Computed values

Compound  Space group  Functional  Mean plasma frequency [eV]
Pt6HgIn5  Imm2  r2SCAN+rVV10, from the Fermi surface  5.13
Sr2Ni5Si3  No. 164  r2SCAN+rVV10, from the Fermi surface  5.10
Li2IrPt  No. 187  r2SCAN+rVV10, from the Fermi surface  6.92
Zr5NiSb3  No. 193  r2SCAN, from the Fermi surface  3.14
Cs2Mo3As3  No. 187  r2SCAN+rVV10, from the Fermi surface  1.51
La3Ge2Cl3  No. 12  r2SCAN+rVV10, from the Fermi surface  2.07
Li2AuGa  No. 216  r2SCAN, from the Fermi surface  7.87
NaMg2Au  No. 225  r2SCAN, from the Fermi surface  6.97
Ca2Ga2As  No. 164  r2SCAN, from the Fermi surface  1.90
ThZrCo2Ge4  No. 71  r2SCAN, from the Fermi surface  2.71
In10Pb3Te3  No. 123  r2SCAN+rVV10, from the Fermi surface  5.20
CsIn3Bi  No. 129  r2SCAN+rVV10, from the Fermi surface  3.15